Simulation summary

Crystal, Space group, System, Theory, Remark, Result
AlPS4, "I222, #23", -, r²SCAN+rVV10, -, root mean square displacement (RMSD) of S along the crystallographic a axis at 298 K 0.126 Å; u_rms(S) along b at 298 K 0.188 Å; √⟨u_c²⟩ of S at 298 K 0.186 Å
TlSe-type InGaTe2, I4/mcm, holes, r²SCAN+SOC, "The undoped crystal's own electrons and holes change the coefficient by 10 μV/K or more up to 10²⁰ per cm³ at 300 K, up to 10²⁰ at 600 K and up to 10²⁰ at 900 K, and the second set's often at heavier doping and lower temperature too. Those values, of which some even have their sign reversed, hang on the overlap, and on giving electrons and holes the same relaxation time. r2SCAN can close a real gap. HSE06 gives these bands a gap of 0.05 eV", S at carrier concentration 1e+18 cm⁻³ and T = 600 K -24 μV/K; S at carrier concentration 1e+19 cm⁻³ and T = 600 K -14 μV/K; S at carrier concentration 1e+20 cm⁻³ and T = 600 K 58 μV/K; S at carrier concentration 1e+21 cm⁻³ and T = 600 K 29 μV/K
GaS3Si, "P-31m, #162", holes, r²SCAN+SOC, -, max. power factor/τ (T = 300 K) 21 ×10¹⁰ W/(m K² s); max. power factor/τ (T = 600 K) 36 ×10¹⁰ W/(m K² s); max. power factor/τ (T = 900 K) 46 ×10¹⁰ W/(m K² s)
α-NaFeO2-type BiKS2, -, electrons, HSE06+SOC, -, S at carrier concentration 1e+18 cm⁻³ and T = 300 K -389 μV/K; S at carrier concentration 1e+19 cm⁻³ and T = 300 K -202 μV/K; S at carrier concentration 1e+20 cm⁻³ and T = 300 K -73 μV/K
BaBi2O6Sr, "P2_1, #4", holes, r²SCAN+SOC, "The undoped crystal's own electrons and holes change the coefficient by 10 μV/K or more up to 10¹⁸ per cm³ at 600 K and up to 10¹⁹ at 900 K, and the second set's often at heavier doping and lower temperature too. Those values, of which some even have their sign reversed, hang on the gap, and on giving electrons and holes the same relaxation time. r2SCAN usually makes a gap too narrow. HSE06 gives these bands a gap of 1.00 eV", S at carrier concentration 1e+18 cm⁻³ and T = 900 K -95 μV/K; S at carrier concentration 1e+19 cm⁻³ and T = 900 K 284 μV/K; S at carrier concentration 1e+20 cm⁻³ and T = 900 K 344 μV/K; S at carrier concentration 1e+21 cm⁻³ and T = 900 K 150 μV/K
sulvanite-type Cu3S4Ta, "P-43m, #215", holes, r²SCAN+SOC, -, S at carrier concentration 1e+18 cm⁻³ and T = 300 K 568 μV/K; S at carrier concentration 1e+19 cm⁻³ and T = 300 K 374 μV/K; S at carrier concentration 1e+20 cm⁻³ and T = 300 K 206 μV/K; S at carrier concentration 1e+21 cm⁻³ and T = 300 K 79 μV/K
GaIY, "P-3m1, #164", -, PBEsol+SOC, -, ωp 1.7 eV; rms electron speed at EF 0.32 ×10⁶ m/s; logarithmic average phonon frequency ω_log 15 meV; α²F(ω)/ω-weighted RMS phonon energy 17 meV; product λ⟨ω²⟩ of electron-phonon coupling strength and mean-square phonon energy 54 meV²; λ-weighted median phonon energy 16 meV
Ir4Si5, "P2_1/m, #11", -, HSE06+SOC, -, thermoelectric power of the undoped crystal along its lowest-resistivity direction at room temperature 0 μV/K; thermoelectric power of the undoped crystal along its lowest-resistivity direction at 600 K 0 μV/K; thermoelectric power of the undoped crystal along its lowest-resistivity direction at 900 K 1 μV/K; undoped Seebeck coefficient along the second-best conducting direction at room temperature -4 μV/K; undoped Seebeck coefficient along the second-best conducting direction at 600 K -7 μV/K; undoped Seebeck coefficient along the second-best conducting direction at 900 K -10 μV/K
Cr2NiSe4, "C2/m, #12", calculated at 600 K, r²SCAN, -, phononic part of the thermal conductivity for heat flow along the crystallographic a axis 1.6 W/m-K; lattice thermal conductivity κl in the b direction 2.7 W/m-K; κph ∥ c 2.2 W/m-K
NiWO4, C2/m, at 300 K, r²SCAN+U, -, frequency below which phonons contribute 50% of κL 52 cm⁻¹; frequency below which phonons contribute 90% of κL 117 cm⁻¹
AlMnS4Sc, "Imma, #74", -, r²SCAN, -, per-axis rms displacement of Mn atoms from equilibrium at 298 K 0.112 Å; per-axis rms displacement of Sc atoms from equilibrium at 298 K 0.091 Å; per-axis rms displacement of Al atoms from equilibrium at 298 K 0.085 Å; per-axis rms displacement of S atoms from equilibrium at 298 K 0.089 Å
Hf2PdSb3, "P-4m2, #115", -, r²SCAN, -, temperature coefficient of resistance (TCR) at room temperature 0.35 % per K; resistivity ρ at T = 77 K 8.4 micro-ohm cm; resistivity of a 8 nm nanowire along the most favorable of the three axes at room temperature 51 micro-ohm cm; current-weighted carrier mean free path ℓ (300 K) 5.2 nm; Drude lifetime τD at room temperature 7.4 fs; electronic thermal conductivity from the Wiedemann–Franz law at room temperature 17 W/m-K
Ga4SnS7, Pc, electrons, r²SCAN+SOC, -, S at carrier concentration 1e+18 cm⁻³ and T = 600 K -536 μV/K; S at carrier concentration 1e+19 cm⁻³ and T = 600 K -340 μV/K; S at carrier concentration 1e+20 cm⁻³ and T = 600 K -171 μV/K; S at carrier concentration 1e+21 cm⁻³ and T = 600 K -69 μV/K
B7Mg, "Imma, #74", -, r²SCAN, -, large-polaron binding energy for holes 44 meV; electron polaron binding energy (Fröhlich model) 34 meV
monoclinic Nb2O6Sr, -, calculated at 600 K, r²SCAN, -, 50% thermal conductivity accumulation frequency at 100 nm grain size 76 cm⁻¹; 90% thermal conductivity accumulation frequency at 100 nm grain size 282 cm⁻¹
ordered Mg0.5Zn0.5Se, "Pmn2_1, #31", -, r²SCAN+rVV10, -, isochoric specific heat capacity (298 K) 0.375 J/g·K